Task: estimate the PBEsol result for Bi$_{2}$ScAlO$_{6}$ in #187.
Answer: lowest q = 0 optical phonon frequency ν$_{opt}$ (minus sign if imaginary) 47.95 cm-1, average high-frequency dielectric constant 5.680 and direction-averaged n(0) 2.383

Task: estimate the PBEsol result for Li$_{2}$PdAl in #216.
Answer: lowest q = 0 optical phonon frequency ν$_{opt}$ (minus sign if imaginary) 204.8 cm-1

Task: estimate the PET-MAD-S 1.6 (machine-learned potential) result for GaAlN2 in R3m (+3% biaxial strain in the (0001) plane).
Answer: lowest q = 0 optical phonon frequency ν$_{opt}$ (minus sign if imaginary) 190.2 cm-1

Task: estimate the PBEsol result for BaMoS$_{4}$ in #88.
Answer: lowest q = 0 optical phonon frequency ν$_{opt}$ (minus sign if imaginary) -33.69 cm-1